Simulation summary

PBE gives orthorhombic InSc5N6 (Cmmm) ((100) plane strained biaxially by +1.5%, remaining dimensions unchanged) a ⟨d_NN⟩ of 2.256 Å, a min. In–1NN distance of 2.276 Å and a longest In bond length in the first coordination shell of 2.397 Å. PBEsol gives trigonal AlGa2N3 (P3m1) ((10-10) plane strained biaxially by +1.6%, remaining dimensions unchanged) a ⟨d_NN⟩ of 1.938 Å, a min. N–1NN distance of 1.921 Å and a longest N bond length in the first coordination shell of 1.987 Å. r²SCAN gives orthorhombic ruthenium diboride (+2% uniaxial deformation along [001], cell otherwise fixed) a ⟨d_NN⟩ of 1.936 Å, a min. Ru–1NN distance of 2.180 Å and a longest Ru bond length in the first coordination shell of 2.320 Å. PBE predicts that CdZn5O6 (Cm) (-4.5% biaxial strain in the (010) plane, other dimensions held) has a ⟨d_NN⟩ of 1.955 Å, a min. O–1NN distance of 1.919 Å and a longest O bond length in the first coordination shell of 2.143 Å. PBE predicts that orthorhombic AlGaIn2As4 (Pmm2) ((100) plane strained biaxially by +1.5%, remaining dimensions unchanged) has a ⟨d_NN⟩ of 2.587 Å, a min. In–1NN distance of 2.671 Å and a longest In bond length in the first coordination shell of 2.683 Å. PBEsol predicts that cubic Al2BiLaO6 (Fm-3m) (constrained to the LaLuAl2O6 lattice) has a ⟨d_NN⟩ of 2.013 Å and an average of the 12 shortest interatomic distances from the Bi site of 2.629 Å. r2SCAN+rVV10 gives monoclinic ordered GeSe0.75Te0.25 (Pm) ((001) plane strained biaxially by -3.6%, remaining dimensions unchanged) a ⟨d_NN⟩ of 2.559 Å, a min. Te–1NN distance of 2.683 Å and a longest Te bond length in the first coordination shell of 2.789 Å. PBEsol gives a 2D sheet of MoTaSe4 (constrained to the TaMoS4 lattice) a ⟨d_NN⟩ of 2.530 Å, a z_max − z_min of the atomic positions of 3.479 Å and an average of the 3 shortest interatomic distances from the Se site of 2.539 Å. PBEsol predicts that cubic perovskite cesium calcium fluoride (Pm-3m) (shear strain of +1.12% between the [110] and [001] directions) has a ⟨d_NN⟩ of 2.433 Å, a min. F–1NN distance of 2.249 Å and a longest F bond length in the first coordination shell of 2.249 Å. PBEsol predicts that trigonal Ir3Ru7 (P3m1) (shear strain of +3.38% between the [11-20] and [1-100] directions) has a ⟨d_NN⟩ of 2.623 Å, a min. Ru–1NN distance of 2.590 Å and a longest Ru bond length in the first coordination shell of 2.741 Å. PBE gives hexagonal OsNa2O4 (P-62m) ((0001) plane strained biaxially by -3.6%, remaining dimensions unchanged) a ⟨d_NN⟩ of 2.020 Å, a min. Na–1NN distance of 2.231 Å and a longest Na bond length in the first coordination shell of 2.724 Å. PBE predicts that orthorhombic ordered FeS0.5Se0.5 (I2_12_12_1) (constrained to the Mn2SSe lattice) has a ⟨d_NN⟩ of 2.406 Å and an average of the 4 shortest interatomic distances from the Fe site of 2.442 Å. PBEsol gives Ba3ZrTi2Se9 (P4mm) (+2.4% biaxial strain in the (100) plane, other dimensions held) a ⟨d_NN⟩ of 2.695 Å, a min. Zr–1NN distance of 2.527 Å and a longest Zr bond length in the first coordination shell of 2.886 Å. r²SCAN predicts that orthorhombic NiCo2RuSi8 (Pmmm) ((001) plane strained biaxially by +1.5%, remaining dimensions unchanged) has a ⟨d_NN⟩ of 2.335 Å, a min. Ru–1NN distance of 2.442 Å and a longest Ru bond length in the first coordination shell of 2.457 Å. PBEsol gives TaNbN2 (P-6) (-1.5% biaxial strain in the (0001) plane, other dimensions held) a ⟨d_NN⟩ of 2.055 Å, a min. Nb–1NN distance of 2.020 Å and a longest Nb bond length in the first coordination shell of 2.145 Å. PBE gives BaCaTi2O6 (P4mm) (+2% biaxial strain in the (001) plane, other dimensions held) a ⟨d_NN⟩ of 2.034 Å, a min. Ca–1NN distance of 2.375 Å and a longest Ca bond length in the first coordination shell of 2.375 Å. PBE gives a 2D sheet of lead(II) oxide (PbO) a ⟨d_NN⟩ of 2.344 Å, a z_max − z_min of the atomic positions of 2.397 Å, an a-axis length of 4.029 Å and an average of the 4 shortest interatomic distances from the Pb site of 2.344 Å. PBEsol gives rhombohedral ordered In0.6Ga0.4P (R3m) (+1.5% uniaxial deformation along [11-20], cell otherwise fixed) a ⟨d_NN⟩ of 2.445 Å, a min. P–1NN distance of 2.357 Å and a longest P bond length in the first coordination shell of 2.553 Å. PBE gives cubic perovskite cesium lead bromide ((111) plane strained biaxially by +2%, remaining dimensions unchanged) a ⟨d_NN⟩ of 3.289 Å, a min. Pb–1NN distance of 3.043 Å and a longest Pb bond length in the first coordination shell of 3.043 Å. PBEsol predicts that cubic cobalt aluminide (CoAl) (Pm-3m) (constrained to the IrAl lattice) has a ⟨d_NN⟩ of 2.590 Å and an average of the 8 shortest interatomic distances from the Co site of 2.590 Å. PBEsol gives monoclinic MnCrPGe (Cm) (-3% uniaxial deformation along [100], cell otherwise fixed) (remark: doubtful) a ⟨d_NN⟩ of 2.301 Å, a min. Mn–1NN distance of 2.242 Å and a longest Mn bond length in the first coordination shell of 2.464 Å. PBEsol predicts that cubic Co3Nb (Pm-3m) (constrained to the NbIr3 lattice) has a ⟨d_NN⟩ of 2.745 Å and an average of the 12 shortest interatomic distances from the Co site of 2.745 Å. PBE predicts that cubic ordered Al0.25In0.75As (P-43m) (constrained to the AlIn3P4 lattice) has a ⟨d_NN⟩ of 2.471 Å and an average of the 4 shortest interatomic distances from the As site of 2.530 Å. rev-vdW-DF2 predicts that rhombohedral ScBN2 (R32) (constrained to the AlBN2 lattice) has a ⟨d_NN⟩ of 1.583 Å and an average of the 3 shortest interatomic distances from the Sc site of 1.999 Å.